First-principles data

crystal	theory	remark	result
a single Co adatom at a close-packed step of Pt(100)	transition-state theory on PBEsol with r2SCAN+rVV10's prefactor	the same calculation in r2SCAN+rVV10 missed its lab check on barriers	hopping rate per path along the step edge, at its foot, at 25 °C 0.040 s⁻¹; hopping rate per path along the step edge, at its foot, at 100 °C 29 s⁻¹; hopping rate per path along the step edge, at its foot, at 250 °C 51000 s⁻¹; hopping rate per path along the step edge, at its foot, at 400 °C 3.3e+06 s⁻¹
isolated Ir atom adsorbed at the B-type ledge of Pd(111) (triangular microfacet geometry)	transition-state theory on r2SCAN+rVV10 with PBEsol's prefactor	this method missed its lab check on barriers; the adatom is metastable, as it's lower once it enters or rearranges the surface; the slab's magnetism may be an artefact	hopping rate per path along the step edge, at its foot, at 25 °C 29 s⁻¹; hopping rate per path along the step edge, at its foot, at 100 °C 4400 s⁻¹; hopping rate per path along the step edge, at its foot, at 250 °C 1.3e+06 s⁻¹; hopping rate per path along the step edge, at its foot, at 400 °C 3.2e+07 s⁻¹
isolated Ir atom adsorbed at the B-type ledge of Ag(111) (triangular microfacet geometry)	transition-state theory on PBEsol with r2SCAN+rVV10's prefactor	the same calculation in r2SCAN+rVV10 missed its lab check on barriers; the adatom is metastable, as it's lower once it enters or rearranges the surface; functionals disagree on its spin	hopping rate per path along the step edge, at its foot, at 25 °C 240 s⁻¹; hopping rate per path along the step edge, at its foot, at 100 °C 23000 s⁻¹; hopping rate per path along the step edge, at its foot, at 250 °C 4.3e+06 s⁻¹; hopping rate per path along the step edge, at its foot, at 400 °C 7.8e+07 s⁻¹
lone Ni adatom at a step of Au(100) whose edge runs along a close-packed row	transition-state theory on PBEsol with r2SCAN+rVV10's prefactor	the same calculation in r2SCAN+rVV10 missed its lab check on barriers	hopping rate per path along the step edge, at its foot, at 25 °C 5.0 s⁻¹; hopping rate per path along the step edge, at its foot, at 100 °C 1300 s⁻¹; hopping rate per path along the step edge, at its foot, at 250 °C 740000 s⁻¹; hopping rate per path along the step edge, at its foot, at 400 °C 2.5e+07 s⁻¹
single titanium adatom at an A-type step, with its square microfacet, on Cu(111)	transition-state theory on r2SCAN+rVV10	this method missed its lab check on barriers; the adatom is metastable, as it's lower once it enters or rearranges the surface; only a scale, as the barrier is under 3 kT	hopping rate per path along the step edge, at its foot, at 400 °C 1.2e+11 s⁻¹
a single Ta adatom at a close-packed step of Ir(100)	transition-state theory on r2SCAN+rVV10	this method missed its lab check on barriers	hopping rate per path along the step edge, at its foot, at 25 °C 6.6e-06 s⁻¹; hopping rate per path along the step edge, at its foot, at 100 °C 0.024 s⁻¹; hopping rate per path along the step edge, at its foot, at 250 °C 270 s⁻¹; hopping rate per path along the step edge, at its foot, at 400 °C 48000 s⁻¹